Simulation summary

hexagonal WC (P-6m2, no. 187), Br interstitial, other low-energy position, Br in place of a host C pushed off-site, Br neighbors W ×6 and C ×9, Br offset 0.07 Å from the nearest regular C lattice site by PBEsol on rescaled r²SCAN geometries (remark: not checked against measurements; the small cell strains the interstitial, raising its energy) → energy above the r2SCAN ground-state configuration (Br coordinated by 6 W and 9 C, host C displaced from its lattice position, ZPE not included) 0.18 eV
orthorhombic TiSi2 (Cmcm, no. 63), S interstitial, a further low-energy site, S surrounded by 3 Si and 2 Ti, offset 1.36 Å from the closest undisplaced Si position by PBEsol on rescaled r²SCAN geometries (remark: not checked against measurements) → ΔE without ZPE vs. the lowest-energy r2SCAN site (S next to 3 Si and 2 Ti) -0.04 eV
cubic Au (Fm-3m, no. 225), Cl interstitial, competing low-energy geometry, Cl–Au coordination number 6, d(Cl–nearest ideal Au site) = 2.06 Å by DFT-r2SCAN (remark: not checked against measurements; the small cell strains the interstitial, raising its energy) → ZPE-uncorrected site energy measured from the r2SCAN-preferred chlorine site (4-fold coordinated by gold) 0.23 eV
tetragonal TiAlN2 (I41/amd, no. 141), C interstitial, alternative low-energy site, C replacing and ejecting N, neighbours 3 Al + 3 Ti, displaced N host atoms, 0.04 Å from closest ideal N position by PBEsol on rescaled r²SCAN geometries (remark: not checked against measurements) → site energy relative to the r2SCAN minimum, C surrounded by 1 N with displaced host N, ZPE-uncorrected 0.11 eV